At the HSE06 on r2SCAN+rVV10 geometries level, a freestanding (100)-oriented antipolar Pbca HfO₂ thin film with a thickness of 6 cation layers (planes indexed using lattice constants 10.0, 5.2, 5.0 Å, surface oxygen replaced by NH, 2 on each face of the 26 Å² cell) (remark: not checked against measurements; sensitive to the arrangement of H) shows an absolute difference in E_vac between the top and bottom surfaces of 0.00 eV and a ΔIP vs. bare film (bulk VBM reference, mean of both surfaces) of -1.71 eV.